Computed values

When HI adsorbed on Si(111), with one H on each top Si atom (coverage 0.87 per nm², intact) is calculated with ωB97M-V//r²SCAN+rVV10 (remark: not checked against measurements), the E_ad (negative values indicate attraction to the surface) is -0.15 eV.
When Si on Ga's site next to a vacancy of Ga in β-Ga2O3 (C2/m) (charge -1, spin 1/2, on the Ga site with 4 O at a mean 1.84 Å and the Ga site with 4 O at a mean 1.84 Å, about Cs symmetry, nucleus: Ga with 6 O at 1.91 to 2.12 Å, 2.01 Å from the atom with the most spin) is calculated with r²SCAN on HSE06 geometries (remark: this charge is never the stable one), the ⁶⁹Ga quadrupole coupling constant is 11.7 MHz and the site spin magnetisation (Voronoi-cell integration) is -0.007 electrons.
When gaseous NiO2 (name: nickel dioxide) is calculated with ωB97X-D3(BJ) (remark: a ground state's spin is unsure), the stockholder (Hirshfeld) charge on Ni is 0.52 e, the Hirshfeld charge on each O atom is -0.26 e, the Hirshfeld spin population on the Ni atom is 1.80 and the spin population (Hirshfeld) of each oxygen atom is 1.1.
We ran transition-state theory on r²SCAN+rVV10 on RuO4 adsorbed on a full inhibitor layer of 1,3-dimethylimidazol-2-ylidene (bound by IMe + H* → C5H9N2*; 0.7 per nm²) on OH-terminated amorphous SiO2 (4.1 OH nm⁻²) (supercell area of 1.45 nm²) (remark: not checked against measurements; one patch of a glass that a learned potential made; the slab has a lower form; with estimated vibrations) and found that its activation energy of non-dissociative desorption at 250 °C (Arrhenius) is 0.57 eV, its log10(ν_des / s⁻¹) for desorption of the intact molecule at 250 °C is 15.4, its 150 °C rate constant for desorption as the intact molecule, as log10(k/s⁻¹) is 8.5, its 250 °C rate constant for desorption as the intact molecule, as log10(k/s⁻¹) is 9.9 and its 350 °C rate constant for desorption as the intact molecule, as log10(k/s⁻¹) is 10.7.
When a Pca2_1 Hf0.5Zr0.5O2 (101) slab in vacuum (6 cation layers) (adsorbate-free, polar along c, Hf and Zr ordered in alternate layers) is calculated with r²SCAN+rVV10 (remark: not checked against measurements; the k-mesh can miss a band edge), the ionisation energy of the positively polarised face is 5.97 eV, the ionization potential (IP) of the negative polar face is 6.88 eV, the electron affinity (EA) on the face with positive polarisation charge is 2.27 eV, the electron affinity of the negative polar surface is 3.18 eV and the calculated band gap (counting any surface states) is 3.7 eV.
We ran BEEF-vdW on rescaled rev-vdW-DF2 geometries on one Cu atom filling a single Al vacancy 4.9 Å beneath the Al/Sc-terminated (111) facet of Al3Sc (remark: the same calculation in rev-vdW-DF2 missed its lab check on pure metals) and found that its reaction energy ΔE for host + Cu(s) → Cu-substituted host + Al(s) is 0.28 eV.
When a B–B defect pair (B_C–B_C) in 4H-silicon carbide (4H polytype, charge -1, spin 1/2, on the quasi-cubic site of C and the quasi-cubic site of C, about Cs symmetry, nucleus: C with 4 Si at 1.84 to 1.89 Å, 3.1 Å from the atom with the most spin) is calculated with DD-PBE0 on HSE06 geometries, the carbon-13 contact hyperfine coupling is 0.92 MHz, the b(¹³C) (where A∥ = a + 2b) is 1.98 MHz and the site spin magnetisation (Voronoi-cell integration) is 0.018 electrons.
When CrB-type zirconium monosilicide (at the r2SCAN equilibrium geometry, lattice constants ordered c < a < b) is calculated with r²SCAN + Boltzmann transport with a constant mean free path (remark: this method missed its lab check; a component's sign depends on the scattering that is assumed), the ordinary low-field Hall coefficient R_H for B ∥ a at 295 K (negative for electrons) is -12.1 ×10⁻¹⁰ m³/C, the low-field Hall coefficient R_0 for H ∥ b at T = 295 K is -0.194 ×10⁻¹⁰ m³/C, the 295 K low-field ordinary Hall coefficient (B along c, electrons negative, holes positive) is -18.0 ×10⁻¹⁰ m³/C and the low-field ordinary Hall constant at 295 K, averaged over field directions (positive if hole-like) is -10.1 ×10⁻¹⁰ m³/C.
We ran RPBE//rev-vdW-DF2 on surface-bound SiH3CH3 on silicon-terminated Mo3Si(110) (remark: the same calculation in rev-vdW-DF2 missed its lab check on binding energies) and found that its harmonic ΔG_ads at 200 °C, 10 Pa is 0.48 eV, its harmonic ΔG_ads at 300 °C, 10 Pa is 0.74 eV and its harmonic ΔG_ads at 400 °C, 10 Pa is 0.99 eV.
When HCHO adsorbed on Si-terminated C49-TiSi2(021) (axes a < c < b) is calculated with r²SCAN+rVV10//rev-vdW-DF2 (remark: the same calculation in rev-vdW-DF2 missed its lab check; the surface itself rearranges), the adsorption energy, with more negative values meaning stronger binding is -2.12 eV and the formation energy taking CH4(g), H2O(g) and H2(g) as reference states is 0.50 eV.
When the gas-phase reaction SiMe3(Me-amd) → SiMe3 + Me-amd (Me-amd: N,N'-dimethylacetamidinato) is calculated with a collision-limit estimate on ωB97M-V//PBE0-D3(BJ) (remark: not checked against measurements), the upper-bound log10 k(p→∞) at 200 °C, with k in s⁻¹ is -24.9, the upper-bound log10 k(p→∞) at 300 °C, with k in s⁻¹ is -17.0 and the upper-bound log10 k(p→∞) at 400 °C, with k in s⁻¹ is -11.4.
We ran rev-vdW-DF2 on WOI4(ads) → WOI3(ads) + I(ads) on Si-terminated tetragonal WSi2(112) (remark: this method missed its lab check; the surface itself rearranges) and found that its reaction barrier measured from the adsorbed reactant is 0.16 eV and its saddle-point energy with respect to the gaseous reactant is -3.51 eV.
We ran PBE0-D3(BJ)//ωB97X-D3(BJ) on the vapor-phase elimination of atomic H from TaH3 to give TaH2 (remark: not checked against measurements; a ground state's spin is unsure) and found that its BDE at 0 K is 3.06 eV.
When Cl-precovered Mo(110) (5.3 Cl per nm²) with adsorbed SiH4 (A = 1.12 nm²) is calculated with RPBE//rev-vdW-DF2 (remark: the same calculation in rev-vdW-DF2 missed its lab check on clean surfaces; the layer rearranges into a higher form than its reference, and a lower one may exist; it may split as it lands; an adsorbed state may be short-lived), the change in adsorption energy relative to the clean surface (positive = weaker binding) is 1.00 eV.
When (O2)_i in amorphous In–Ga–Zn–O (In:Ga:Zn = 2:1:2) (E_F at the CBM, relative to O2 gas) is calculated with HSE06 (relaxed in HSE06) (remark: a learned potential made the glass; not checked against measurements, and a related check on crystals missed; without dispersion), the standard deviation among sites neighboring voids of the formation energy of the defect with charge 0 is 0.44 eV, the standard deviation among sites neighboring voids of the formation energy of the defect with charge -1 is 0.37 eV and the standard deviation among sites neighboring voids of the formation energy of the defect with charge -2 is 0.33 eV.
When antipolar orthorhombic (Pbca) ZrO2 with Ce on 6.25% of the cation sites (clamped to the polar phase's (111) plane at 0% biaxial strain, in its own lowest orientation, one quasi-random Zr30Ce2O64 cell) is calculated with r²SCAN+rVV10, the effective coordination number of Ce is 6.8, the d_mean(Ce), bond length is 2.267 Å, the effective coordination number of Zr is 6.8, the d_mean(Zr), bond length is 2.154 Å, the effective coordination number of O is 3.4 and the d_mean(O), bond length is 2.157 Å.